DFT results

We ran HISS on Br1 He1 Li1 in P63mc and found that its HISS-predicted energy gap is 8.02 eV and its offset of the lowest direct gap above the band gap calculated with HISS is 0.00 eV. We ran HISS on Li47 N11 Te7 in Cm and found that its HISS-predicted energy gap is 3.65 eV and its offset of the lowest direct gap above the band gap calculated with HISS is 0.09 eV. When Cu1 Li5 S3 in P3m1 is calculated with HISS, the HISS-predicted energy gap is 3.63 eV and the offset of the lowest direct gap above the band gap calculated with HISS is 0.30 eV. When As3S6I in P-1 is calculated with HISS, the HISS-predicted energy gap is 2.77 eV and the offset of the lowest direct gap above the band gap calculated with HISS is 0.00 eV. When Ni2 O7 P2 in P-31m is calculated with HISS, the HISS-predicted energy gap is 6.66 eV and the offset of the lowest direct gap above the band gap calculated with HISS is 0.05 eV. We ran HISS on Ge4 Sn1 Te5 in R3m and found that its HISS-predicted energy gap is 0.67 eV and its offset of the lowest direct gap above the band gap calculated with HISS is 0.18 eV. We ran HISS on F6 Hg2 Sr1 in Immm and found that its HISS-predicted energy gap is 4.91 eV and its offset of the lowest direct gap above the band gap calculated with HISS is 0.05 eV.